monoclinic HfO2 (P21/c, no. 14), substitutional Mo impurity at the Hf site (Mo_Hf), charge -1, spin 3/2, about C1 symmetry, nucleus: Hf with 7 O at 2.05 to 2.24 Å, 3.16 Å from the atom with the most spin / r²SCAN on HSE06 geometries (remark: hardly checked against measurements for such a metal; the isotropic part lacks core polarization) / ¹⁷⁷Hf Fermi contact hyperfine interaction 7.54 MHz / axial hyperfine constant b of hafnium-177 with A∥ = a + 2b -0.16 MHz